Computed values

| Compound | Case | Theory | Average distance between the defect P and its 3 neighbouring Ge atoms in a supercell of 64 lattice sites sampled at a single k-point [angstrom] | Average distance between the defect S and its 3 neighbouring Ge atoms in a supercell of 64 lattice sites sampled at a single k-point [angstrom] | net integrated spin magnetization [μ_B] |
|---|---|---|---|---|---|
| Ge-I | (P_Ge + S_Ge) complex, C_3v configuration in the +1 charge state, lattice constants fixed at measured values | r2SCAN | 2.346 | 2.381 | 0 |